Relaxed structures from a DFT study of Mn substituting for Ni at the (111) twin boundary in MnP-type NiSi

They can include metastable forms and reference structures, such as a clean host or a free molecule. Learned potentials proposed many of the starting structures, and made any amorphous part.

A bicrystal and its third vector (MnNi119Si120, net moment 2.8 μB), relaxed in r2SCAN:
240
Lattice="10.3848 6.2326 0 -7.9396 6.2326 0 0 0 25.4203" pbc="T T T"
Ni 0.095 1.312 0
Ni -0.797 5.011 0
Ni 5.312 5.012 0
Ni -1.735 7.544 0
Ni 4.375 7.545 0
Ni 3.48 11.245 0
Si -4.029 7.245 1.133
Si 2.078 7.243 1.132
Si 8.186 7.244 1.133
Ni 2.178 2.552 1.298
Si -0.038 3.243 1.3
Si -2.483 4.263 1.333
Si 3.625 4.263 1.333
Ni 0.346 8.785 1.297
Ni 6.455 8.785 1.3
Si -1.869 9.477 1.3
Si 4.239 9.477 1.299
Si 1.793 10.494 1.333
Ni -4.705 5.042 1.54
Ni 1.404 5.04 1.538
Ni 7.512 5.041 1.542
Si -6.443 6.582 1.649
Si -0.334 6.581 1.65
Si 5.774 6.581 1.652
Ni -2.556 6.247 2.484
Ni 3.552 6.247 2.484
Ni 9.661 6.246 2.482
Ni -1.7 2.526 2.759
Ni -3.53 8.76 2.759
Ni 2.578 8.758 2.757
Si 2.136 2.175 3.5
Si 0.304 8.408 3.5
Si 6.414 8.407 3.503
Ni 0.425 3.694 3.667
Ni -1.406 9.927 3.669
Ni 4.703 9.927 3.667
Si -4.292 5.479 3.802
Si 1.815 5.479 3.8
Si 7.924 5.481 3.803
Si -1.826 4.499 3.886
Si 4.282 4.5 3.886
Si 2.451 10.73 3.885
Ni -6.522 6.24 3.998
Ni -0.414 6.242 3.999
Ni 5.695 6.241 4
Si -0.306 1.533 4.246
Si -2.138 7.766 4.248
Si 3.972 7.766 4.245
Ni -4.393 7.48 4.989
Ni 1.716 7.479 4.986
Ni 7.824 7.479 4.993
Ni -3.542 3.74 5.243
Ni 2.564 3.74 5.239
Ni 0.733 9.973 5.239
Si 0.306 3.432 5.953
Si -1.526 9.668 5.956
Si 4.582 9.665 5.952
Ni -1.4 4.964 6.171
Ni 4.708 4.965 6.171
Ni 2.876 11.197 6.169
Si -6.114 6.726 6.312
Si -0.009 6.732 6.31
Si 6.1 6.73 6.315
Si -3.653 5.732 6.391
Si 2.453 5.732 6.387
Si 8.561 5.731 6.395
Ni -0.428 1.263 6.535
Ni -2.263 7.498 6.538
Ni 3.845 7.497 6.534
Si 3.973 2.798 6.748
Si 2.139 9.028 6.748
Si -2.134 2.795 6.754
Ni 1.715 2.486 7.459
Ni -0.12 8.723 7.464
Ni 5.992 8.723 7.462
Ni -5.374 4.978 7.712
Ni 0.73 4.982 7.711
Ni 6.839 4.983 7.721
Si -1.521 4.691 8.46
Si 4.58 4.692 8.462
Si 2.757 10.926 8.458
Ni -3.244 6.215 8.707
Ni 2.855 6.223 8.693
Ni 8.976 6.218 8.709
Si 0 1.732 8.819
Si -1.838 7.967 8.825
Si 4.281 7.952 8.818
Si -5.477 6.976 8.897
Si 0.627 6.983 8.895
Si 6.744 6.983 8.898
Ni -2.249 2.532 9.042
Ni 3.855 2.527 9.032
Ni 2.023 8.766 9.033
Si -3.964 4.048 9.204
Si 2.146 4.052 9.196
Si 0.308 10.282 9.204
Ni 4.149 9.927 9.943
Ni -0.117 3.707 9.95
Ni 5.965 3.701 9.966
Ni -7.208 6.217 10.224
Ni -1.103 6.213 10.219
Ni 5.016 6.211 10.216
Si 2.771 5.915 11.025
Si -3.324 5.861 11.051
Si 8.902 5.884 11.056
Ni -5.066 7.402 11.155
Ni 1.037 7.431 11.155
Ni 7.16 7.424 11.168
Si 0.669 1.976 11.374
Si 4.321 2.927 11.418
Si -1.784 2.986 11.408
Ni -4.01 3.661 11.408
Ni 2.113 3.697 11.412
Si -1.174 8.196 11.38
Si 4.919 8.186 11.384
Si 2.485 9.234 11.402
Ni 0.278 9.909 11.407
Si -5.74 5.204 11.576
Si 0.371 5.228 11.576
Si 6.522 5.229 11.562
Ni -1.017 1.223 12.71
Ni -1.92 4.908 12.709
Mn 4.23 4.968 12.71
Ni -2.847 7.4 12.71
Ni 3.201 7.479 12.71
Ni 2.362 11.164 12.709
Si -5.74 5.203 13.845
Si 0.372 5.227 13.844
Si 6.522 5.229 13.858
Si 0.67 1.974 14.045
Si 4.321 2.928 14.002
Si -1.784 2.987 14.011
Ni -4.011 3.659 14.012
Ni 2.113 3.696 14.008
Si -1.174 8.194 14.039
Si 4.92 8.184 14.035
Si 2.485 9.235 14.017
Ni 0.278 9.908 14.013
Ni -5.065 7.401 14.265
Ni 1.038 7.431 14.265
Ni 7.161 7.423 14.252
Si -3.323 5.86 14.368
Si 2.772 5.915 14.395
Si 8.903 5.883 14.363
Ni -7.208 6.217 15.197
Ni -1.102 6.213 15.202
Ni 5.016 6.211 15.206
Ni -0.117 3.706 15.469
Ni 5.966 3.7 15.454
Ni 4.15 9.926 15.477
Si -3.964 4.048 16.216
Si 2.146 4.051 16.224
Si 0.309 10.282 16.216
Ni -2.249 2.532 16.376
Ni 3.855 2.526 16.386
Ni 2.023 8.765 16.386
Si -5.476 6.976 16.524
Si 0.627 6.983 16.525
Si 6.744 6.983 16.522
Si 0 1.731 16.602
Si -1.838 7.966 16.595
Si 4.28 7.952 16.603
Ni -3.245 6.214 16.713
Ni 2.855 6.222 16.727
Ni 8.976 6.218 16.711
Si -1.52 4.69 16.959
Si 4.58 4.691 16.958
Si 2.758 10.924 16.962
Ni -5.373 4.978 17.708
Ni 0.73 4.981 17.71
Ni 6.84 4.983 17.699
Ni 1.715 2.485 17.962
Ni -0.12 8.722 17.956
Ni 5.992 8.722 17.958
Si -2.134 2.795 18.665
Si 3.973 2.797 18.672
Si 2.14 9.027 18.672
Ni -0.428 1.262 18.886
Ni -2.263 7.497 18.882
Ni 3.846 7.497 18.887
Si -3.653 5.732 19.028
Si 2.454 5.732 19.033
Si 8.562 5.73 19.025
Si -6.114 6.725 19.109
Si -0.009 6.731 19.11
Si 6.1 6.73 19.105
Ni -1.399 4.964 19.248
Ni 4.708 4.965 19.248
Ni 2.876 11.196 19.25
Si 0.305 3.432 19.468
Si -1.526 9.668 19.464
Si 4.582 9.665 19.469
Ni -3.541 3.74 20.177
Ni 2.565 3.74 20.181
Ni 0.733 9.973 20.18
Ni -4.394 7.479 20.431
Ni 1.715 7.478 20.434
Ni 7.824 7.479 20.427
Si -0.306 1.533 21.175
Si -2.138 7.766 21.172
Si 3.972 7.766 21.175
Ni -6.522 6.24 21.422
Ni -0.414 6.242 21.421
Ni 5.696 6.241 21.42
Si -1.825 4.499 21.533
Si 4.283 4.5 21.533
Si 2.451 10.73 21.535
Si -4.291 5.479 21.618
Si 1.815 5.479 21.621
Si 7.925 5.48 21.617
Ni 0.425 3.694 21.754
Ni -1.406 9.926 21.752
Ni 4.703 9.926 21.755
Si 2.136 2.174 21.92
Si 0.304 8.407 21.921
Si 6.414 8.406 21.918
Ni -1.7 2.526 22.661
Ni -3.53 8.76 22.661
Ni 2.578 8.758 22.663
Ni -2.556 6.246 22.936
Ni 3.552 6.247 22.936
Ni 9.661 6.245 22.937
Si -6.443 6.582 23.77
Si -0.334 6.581 23.769
Si 5.774 6.581 23.768
Ni -4.705 5.042 23.88
Ni 1.404 5.04 23.882
Ni 7.512 5.041 23.878
Ni 2.178 2.552 24.123
Si -0.038 3.243 24.12
Si -2.483 4.263 24.087
Si 3.625 4.263 24.087
Ni 0.346 8.785 24.123
Ni 6.455 8.785 24.121
Si -1.869 9.477 24.12
Si 4.239 9.477 24.121
Si 1.793 10.494 24.088
Si -4.029 7.245 24.287
Si 2.078 7.243 24.288
Si 8.186 7.244 24.287

A bicrystal and its third vector (MnNi39Si40, net moment 2.7 μB), relaxed in r2SCAN:
80
Lattice="6.1081 0 -0.0004 -1.8314 6.2326 0.0002 -0.0017 0.0002 25.4492" pbc="T T T"
Ni 0.099 1.315 0.001
Ni -0.797 5.015 0.001
Si 3.909 1.014 1.134
Ni 2.177 2.555 1.3
Si -0.039 3.247 1.301
Si 3.623 4.265 1.334
Ni 1.402 5.044 1.542
Si 1.496 0.352 1.653
Ni 5.383 0.017 2.485
Ni 4.408 2.529 2.759
Si 2.134 2.179 3.502
Ni 0.423 3.699 3.671
Si 1.814 5.484 3.804
Si 4.28 4.502 3.888
Ni 1.416 0.012 4.001
Si -0.308 1.537 4.247
Ni 3.544 1.252 4.992
Ni 2.563 3.744 5.243
Si 0.302 3.438 5.956
Ni -1.404 4.969 6.176
Si 1.821 0.502 6.314
Si 2.45 5.736 6.392
Ni 5.675 1.269 6.538
Si 3.97 2.801 6.754
Ni 1.71 2.494 7.462
Ni 0.729 4.984 7.717
Si 4.585 4.692 8.469
Ni 2.861 6.223 8.701
Si 0.002 1.732 8.828
Si 2.461 0.753 8.891
Ni 3.859 2.53 9.039
Si 2.143 4.049 9.203
Ni -0.127 3.703 9.97
Ni -1.09 6.218 10.219
Si 2.78 5.908 11.029
Ni 2.87 1.194 11.156
Si 0.655 1.965 11.4
Si 4.326 2.957 11.425
Ni 2.114 3.688 11.42
Si 0.407 5.231 11.575
Ni 5.058 1.207 12.726
Mn 4.232 4.974 12.727
Si 0.406 5.229 13.876
Si 4.325 2.955 14.027
Ni 2.114 3.687 14.033
Si 0.655 1.964 14.052
Ni 2.87 1.192 14.296
Si 2.778 5.907 14.423
Ni -1.091 6.216 15.231
Ni -0.128 3.701 15.482
Si 2.141 4.047 16.25
Ni 3.858 2.528 16.413
Si 2.459 0.752 16.561
Si 0 1.73 16.624
Ni 2.859 6.221 16.751
Si 4.583 4.691 16.982
Ni 0.727 4.982 17.735
Ni 1.708 2.493 17.99
Si 3.968 2.799 18.698
Ni 5.673 1.268 18.914
Si 1.819 0.5 19.138
Si 2.448 5.735 19.059
Ni -1.406 4.968 19.275
Si 0.3 3.437 19.496
Ni 2.561 3.743 20.208
Ni 3.542 1.251 20.46
Si -0.31 1.536 21.204
Ni 1.413 0.011 21.45
Si 4.278 4.501 21.564
Si 1.812 5.483 21.648
Ni 0.42 3.698 21.781
Si 2.132 2.178 21.949
Ni 4.406 2.528 22.693
Ni 5.38 0.016 22.966
Si 1.494 0.351 23.799
Ni 1.399 5.043 23.909
Si 3.621 4.264 24.117
Ni 2.174 2.555 24.152
Si -0.042 3.246 24.151
Si 3.906 1.013 24.318
